DFT results

A neutral Pd-on-Ge antisite in BaPd2Ge (P63/mmc) (32-atom cell, from the pure elements) was studied in GGA-PBEsol, where its formation energy equals 1.01 eV. A neutral vacancy on the Au sublattice in tetragonal Nb7Au (No. 123) (supercell of 32 atoms, under gold-rich conditions) was studied in GGA-PBEsol, where its formation energy equals 3.13 eV.